First-principles data

- Zn4TeS3 (P-43m, no. 215): r²SCAN+rVV10 shear modulus 32 GPa, Young's modulus 83 GPa